First-principles data

When V2Au (space group C2/m) (-0.8% uniaxial strain along [001]) is calculated with DFT-r2SCAN, the maximum distance from Au to its first-shell neighbors is 3.286 angstrom and the average lateral strain is 0.319 %.
We ran DFT-r2SCAN on NbAu5 (space group Cmmm) and found that its maximum distance from Au to its first-shell neighbors is 3.028 angstrom.
We ran DFT-r2SCAN on La₂Ag₃AuSi₄ (space group C222) and found that its maximum distance from Au to its first-shell neighbors is 2.595 angstrom.
When epsilon-Au₃In (-3% uniaxial strain along [001]) is calculated with DFT-r2SCAN (remark: doubtful: two programs disagree under PBEsol), the maximum distance from Au to its first-shell neighbors is 3.083 angstrom.
When ZrAuCl6 (space group P-1) (-3% biaxial strain in the (010) plane) is calculated with r2SCAN+D3(BJ), the maximum distance from Au to its first-shell neighbors is 2.425 angstrom and the strain along the (010) plane normal is 2.890 %.
We ran DFT-r2SCAN on AgAu₂TeSe₃I (space group Cm) (-1.5% uniaxial strain along [001]) and found that its maximum distance from Au to its first-shell neighbors is 3.350 angstrom and its average lateral strain is 0.582 %.
When NiAu₂CuSn₂ (space group Immm) (at 16 GPa) is calculated with DFT-r2SCAN, the maximum distance from Au to its first-shell neighbors is 2.771 angstrom and the volume strain ε_V is -9.905 %.
When BaAu2P4 (space group Fddd) (+2% biaxial strain in the (010) plane) is calculated with DFT-HSE06, the maximum distance from Au to its first-shell neighbors is 2.371 angstrom and the strain along the (010) plane normal is -2.393 %.